Computed values

* gas-phase dissociative ionization e⁻ + Zn(dmae)2 → Zn(dmae)⁺ + dmae + 2 e⁻, dmae: 2-dimethylaminoethoxo: B2GP-PLYP-D3(BJ)//ωB97X-D3(BJ) (remark: not checked against measurements) thermodynamic threshold energy at 0 K 10.91 eV
* gas-phase dissociative electron attachment e⁻ + SiMe3Cl → SiMe3⁻ + Cl: PBE0-D3(BJ)//ωB97X-D3(BJ) (remark: not checked against measurements) thermodynamic threshold energy at 0 K 4.23 eV
* gas-phase dissociative electron attachment e⁻ + Ru(CO)4(OH2) → Ru(CO)3(OH2)⁻ (as loosely held pieces) + CO: PBE0-D3(BJ)//ωB97X-D3(BJ) (remark: not checked against measurements) thermodynamic threshold energy at 0 K -0.11 eV
* gas-phase ion-pair formation e⁻ + AlMe2(NEtMe) → AlMe(NEtMe)⁺ + CH3⁻ + e⁻: r2SCAN-D4//ωB97X-D3(BJ) (remark: not checked against measurements) thermodynamic threshold energy at 0 K 9.37 eV
* Br⁺ fragment ion production via e⁻ + RuOBr$_{2}$ → RuOBr + Br⁺ + 2e⁻ in the gas phase: ωB97M-V//ωB97X-D3(BJ) (remark: not checked against measurements; a ground state's spin is unsure) thermodynamic threshold energy at 0 K 14.57 eV
* dissociative ionization of gas-phase FeOBr by electron impact to give FeBr⁺ + O + 2e⁻: CCSD(T)//ωB97X-D3(BJ) (remark: not checked against measurements; some of this molecule's thresholds have a large triples correction) thermodynamic threshold energy at 0 K 12.73 eV
* gas-phase dissociative ionization e⁻ + Al(Me-amd) → Al⁺ + Me-amd + 2 e⁻, Me-amd: N,N'-dimethylacetamidinato: PBE0-D3(BJ)//ωB97X-D3(BJ) (remark: not checked against measurements) thermodynamic threshold energy at 0 K 10.32 eV
* neutral loss of C$_{2}$H$_{4}$ on electron ionization of gaseous InBr$_{3}$(C$_{2}$H$_{4}$) (products: InBr$_{3}$⁺ + C$_{2}$H$_{4}$ + 2 e⁻): PBE0-D3(BJ)//ωB97X-D3(BJ) (remark: not checked against measurements) thermodynamic threshold energy at 0 K 10.54 eV
* gas-phase DEA channel IrI(CO) + e⁻ → IrI⁻ + CO: r2SCAN-D4//ωB97X-D3(BJ) (remark: not checked against measurements; a ground state's spin is unsure) thermodynamic threshold energy at 0 K 0.79 eV
* gas-phase dissociative electron attachment e⁻ + SiMe2(OMe)2 → SiMe(OMe)2 + CH3⁻: CCSD(T)//ωB97X-D3(BJ) (remark: not checked against measurements) thermodynamic threshold energy at 0 K 4.03 eV
* gas-phase dissociative electron attachment e⁻ + ZnCl2(NCMe) → ZnCl2⁻ + MeCN, NCMe: acetonitrile: ωB97M-V//ωB97X-D3(BJ) (remark: not checked against measurements) thermodynamic threshold energy at 0 K -0.49 eV
* electron-impact dissociative attachment of AlHBr$_{2}$ gas forming AlBr$_{2}$ and H⁻: B2GP-PLYP-D3(BJ)//ωB97X-D3(BJ) (remark: not checked against measurements) thermodynamic threshold energy at 0 K 2.88 eV
* gas-phase dissociative electron attachment e⁻ + Se(SiMe3)2 → Se(SiMe3)⁻ + SiMe3: PBE0-D3(BJ)//ωB97X-D3(BJ) (remark: not checked against measurements) thermodynamic threshold energy at 0 K 1.13 eV
* gas-phase dissociative ionization e⁻ + Mg(NH2)(OtBu) → Mg(NH2)⁺ + OtBu + 2 e⁻: r2SCAN-D4//ωB97X-D3(BJ) (remark: not checked against measurements) thermodynamic threshold energy at 0 K 11.11 eV
* gas-phase dissociative electron attachment e⁻ + Zr(NHMe)4 → Zr(NHMe)3 + NHMe⁻: PBE0-D3(BJ)//ωB97X-D3(BJ) (remark: not checked against measurements) thermodynamic threshold energy at 0 K 3.48 eV
* dissociative ionization of gas-phase CHClBrI by electron impact to give CClBrI⁺ + H + 2e⁻: B2GP-PLYP-D3(BJ)//ωB97X-D3(BJ) (remark: this method's mean absolute error is over its lab check's limit) thermodynamic threshold energy at 0 K 11.50 eV